In2 P2 Sr1 in R3̄m, (112̄0) facet, 4.1 Å film by r²SCAN+D3(BJ)-ATM -> EA 2.52 eV
Al1 Co1 Pt1 Ti1 in I4̄m2 by HSE06 -> modulus of rigidity (Hill average) 107.1 GPa, polycrystalline Young's modulus (Hill) 274.3 GPa, Poisson's ratio from the Hill-averaged bulk and shear moduli 0.280, polycrystalline longitudinal sound velocity 5.885 km s⁻¹, polycrystalline transverse sound velocity 3.251 km s⁻¹, θ_D from the mean sound velocity 453.3 K
Hg2Zn3Se4Te in Imm2, (010) surface, 8.4 Å film by HSE06 -> computed smallest valence-to-conduction band gap at the same k-point 1.284 eV
Cs2AgCoI2Cl4 in C2/m by PBEsol -> ΔE_mix vs. P3̄m1 Cs₂AgCoCl₆ and P3̄m1 Cs₂AgCoI₆ 1.470 meV per atom
Cu2 Mg1 S4 Ti1 in I4̄ by PET-OMat-S+D3(BJ) (machine-learned potential) -> C44 22.89 GPa, maximum phonon frequency at Γ (simulation cell) 411.6 1/cm, Poisson's ratio from the Hill-averaged bulk and shear moduli 0.401, polycrystalline longitudinal sound velocity 5.407 km s⁻¹, polycrystalline transverse sound velocity 2.198 km s⁻¹, θ_D from the mean sound velocity 277.0 K
Zr2NiAu3Al2 in P3m1 by MACE-MPA-0 (machine-learned potential) -> E_form -0.58 eV/atom
Ge1 Sc1 Zr1 in P4/nmm, (001) facet, 22.5 Å film by HSE06 -> workfunction 3.12 eV
lithium zirconium oxide in Cmmm, (010) facet, 14.2 Å film by r2SCAN (remark: doubtful: the cell isn't fully relaxed) -> EA 2.06 eV
Sc4 Zr1 in I4/m, (110) facet, 15.2 Å film by HSE06 -> computed E_g 0.00 eV
Mg5 S6 Sr1 in C2/m by HSE06 -> average distance from S to its 6 nearest neighbors 2.678 Å
Ag2 Au2 Mg3 in C2/m, In_Mg defect (next to 2 Ag, 6 Au and 6 Mg), 1 in 12 by HSE06 -> density of electronic states g(E) within roughly 0.4 eV on either side of the Fermi level 0.244 states/eV per atom
ZrNb3Fe8 in R3m, Mo substituting for Zr, 1 in 4 by r2SCAN -> lattice parameter a 4.899 Å, lattice constant c 24.02 Å, average nearest-neighbor distance at the 16-coordinate dopant site 2.874 Å, ΔV/V (per-atom volumes) -0.818 %
Ag2 Cu7 in R3̄ by r2SCAN -> E_form 0.10 eV/atom
Ba6Ni5O15 in R32, Al substituting for Ni (site 3 of 3), 1 in 5 by HSE06 -> computed ε(lowest unoccupied) − ε(highest occupied) 2.044 eV, total magnetic moment per cell 3 Bohr magnetons, largest local magnetic moment (spin contribution) 1.923 Bohr magnetons
cesium strontium bromide in R3̄ by DD-r²SCANH -> computed widest band gap in the vicinity of the Fermi level 7.532 eV, computed ε(lowest unoccupied) − ε(highest occupied) 7.532 eV
Ca1 P1 Pt1 in P6̄m2, (112̄0) facet, 10.0 Å film by HISS (remark: doubtful) -> workfunction 4.28 eV